Calculated properties

According to DFT (r2SCAN), ThTc2Ge2 (space group I4/mmm, no. 139) has a volume of 19 Å³ per atom.